First-principles data

* amorphous In-Zn mixed oxide with a molar In-to-Zn ratio of 1:1, In atom (bonded to 6 O; to 5 O without the defect; 2.89 Å from the defect) at interstitial H (charge +1; as a hydroxyl; nearest metals In at 2.6 Å, Zn at 2.6 Å, In at 2.7 Å, In at 2.9 Å and In at 3.0 Å): HSE06 on r²SCAN geometries (remark: such values missed their lab check, which had only other elements; a learned potential made the glass; includes a lasting rearrangement of the glass) C_Q (e²qQ/h) of ¹¹⁵In -157 MHz
* amorphous indium gallium zinc oxide with an atomic ratio of In:Ga:Zn = 3:1:2, In atom (bonded to 5 O at 2.04 to 2.18 Å), defect-free, melt-quenched sample 5: r²SCAN with semicore states (remark: such values missed their lab check, which had only other elements; a learned potential made the glass) C_Q (e²qQ/h) of ¹¹⁵In -200 MHz
* underdense amorphous InGaZnO₄ of density 5.24 g/cm³, In atom (bonded to 5 O at 2.08 to 2.19 Å), defect-free, melt-quenched sample 6: LAK on r²SCAN geometries (remark: such values missed their lab check, which had only other elements; a learned potential made the glass; the sign means little, as η is near 1) C_Q (e²qQ/h) of ¹¹⁵In -228 MHz
* amorphous indium gallium zinc oxide with an atomic ratio of In:Ga:Zn = 4:1:1, In atom (bonded to 6 O at 2.06 to 2.47 Å), defect-free, melt-quenched sample 4: LAK on r²SCAN geometries (remark: such values missed their lab check, which had only other elements; a learned potential made the glass) C_Q (e²qQ/h) of ¹¹⁵In 205 MHz
* amorphous In-Ga oxide (In:Ga = 1:2), In atom (bonded to 5 O and 1 H; to 5 O without the defect; 1.97 Å from the defect) at an O vacancy holding one H (charge +1; as H on metal; the missing O was bonded to 2 In and 1 Ga; nearest metals Ga at 1.9 Å, In at 2.2 Å, In at 2.4 Å, Ga at 3.0 Å and Ga at 3.4 Å): LAK on r²SCAN geometries (remark: such values missed their lab check, which had only other elements; a learned potential made the glass; the sign means little, as η is near 1) C_Q (e²qQ/h) of ¹¹⁵In 204 MHz
* amorphous indium gallium zinc oxide with an atomic ratio of In:Ga:Zn = 5:1:3, In atom (neighbours O at 2.12, 2.15, 2.16, 2.21 and 2.31 Å; H at 1.88 Å; nearest metal In at 3.02 Å; 1.88 Å from the defect) at an O vacancy holding two H (charge 0; as two H on metals; the missing O was bonded to 3 In and 1 Zn; nearest metals In at 1.9 Å, In at 2.5 Å, In at 2.5 Å, Zn at 2.6 Å and In at 3.6 Å): LAK on r²SCAN geometries (remark: such values missed their lab check, which had only other elements; a learned potential made the glass) C_Q (e²qQ/h) of ¹¹⁵In 180 MHz, EFG asymmetry parameter η 0.36
* amorphous indium gallium zinc oxide with an atomic ratio of In:Ga:Zn = 2:1:1, In atom (bonded to 4 O; 3.20 Å from the defect) at interstitial H (charge +1; as a hydroxyl; nearest metals Zn at 2.5 Å, In at 2.7 Å, In at 2.8 Å, In at 3.2 Å and In at 3.2 Å): HSE06 on r²SCAN geometries (remark: such values missed their lab check, which had only other elements; a learned potential made the glass; the sign means little, as η is near 1) C_Q (e²qQ/h) of ¹¹⁵In 244 MHz
* amorphous indium gallium zinc oxide with an atomic ratio of In:Ga:Zn = 4:2:3, In atom (neighbours O at 2.11, 2.13, 2.20, 2.33 and 2.34 Å; H at 1.81 Å; nearest metal Ga at 2.97 Å; 1.81 Å from the defect) at an O vacancy holding two H (charge 0; as two H on metals; the missing O was bonded to 3 In and 1 Zn; nearest metals Zn at 2.1 Å, In at 2.2 Å, In at 2.3 Å, In at 2.5 Å and Zn at 3.1 Å): LAK on r²SCAN geometries (remark: such values missed their lab check, which had only other elements; a learned potential made the glass) C_Q (e²qQ/h) of ¹¹⁵In -286 MHz, EFG asymmetry parameter η 0.85
* amorphous In-Ga-Zn oxide (In:Ga:Zn = 10:1:1), In atom (bonded to 6 O; 2.67 Å from the defect) at interstitial H (charge +1; as a hydroxyl; nearest metals In at 2.6 Å, In at 2.7 Å, In at 2.7 Å, Ga at 2.9 Å and In at 3.0 Å): r2SCAN (remark: such values missed their lab check, which had only other elements; a learned potential made the glass) C_Q (e²qQ/h) of ¹¹⁵In 251 MHz, EFG asymmetry parameter η 0.73
* amorphous indium gallium zinc oxide with an atomic ratio of In:Ga:Zn = 1:2:1, In atom (bonded to 6 O; 3.18 Å from the defect) at an O vacancy holding one H (charge -1; as H on metal; the missing O was bonded to 1 In, 2 Ga and 1 Zn; nearest metals Ga at 1.8 Å, In at 2.0 Å, In at 2.2 Å, Zn at 2.5 Å and In at 3.2 Å): r2SCAN (remark: such values missed their lab check, which had only other elements; a learned potential made the glass; the structure isn't a minimum in HSE06; metals trap two of the electrons, and in HSE06 such forms are almost never as stable as charge +1) C_Q (e²qQ/h) of ¹¹⁵In -264 MHz, EFG asymmetry parameter η 0.88
* amorphous In-Ga mixed oxide with a molar In-to-Ga ratio of 1:1, In atom (bonded to 5 O; 3.98 Å from the defect) at interstitial H (charge +1; as a hydroxyl; nearest metals Ga at 2.4 Å, In at 2.6 Å, In at 2.6 Å, In at 2.9 Å and In at 3.2 Å): HSE06 on r²SCAN geometries (remark: such values missed their lab check, which had only other elements; a learned potential made the glass) C_Q (e²qQ/h) of ¹¹⁵In 276 MHz
* amorphous In₂O₃ (a-In₂O₃), In atom (bonded to 4 O and 1 H; to 4 O without the defect; 2.10 Å from the defect) at an O vacancy holding two H (charge 0; as two H on metals; the missing O was bonded to 4 In; nearest metals In at 2.0 Å, In at 2.1 Å, In at 2.9 Å, In at 3.2 Å and In at 3.6 Å): r2SCAN (remark: such values missed their lab check, which had only other elements; a learned potential made the glass; the structure isn't a minimum in HSE06) C_Q (e²qQ/h) of ¹¹⁵In -131 MHz, EFG asymmetry parameter η 0.28
* amorphous In-Zn mixed oxide with a molar In-to-Zn ratio of 1:2, In atom (bonded to 5 O; 3.45 Å from the defect) at interstitial H (charge -1; as H on metal; nearest metals Zn at 1.6 Å, Zn at 1.8 Å, Zn at 2.3 Å, Zn at 3.1 Å and In at 3.3 Å): HSE06 on r²SCAN geometries (remark: such values missed their lab check, which had only other elements; a learned potential made the glass; usually not the lowest form at this charge; includes a lasting rearrangement of the glass) C_Q (e²qQ/h) of ¹¹⁵In 268 MHz
* amorphous In-Zn mixed oxide with a molar In-to-Zn ratio of 5:1, In atom (bonded to 5 O at 2.04 to 2.27 Å), defect-free, melt-quenched sample 1: HSE06 on r²SCAN geometries (remark: such values missed their lab check, which had only other elements; a learned potential made the glass) C_Q (e²qQ/h) of ¹¹⁵In 290 MHz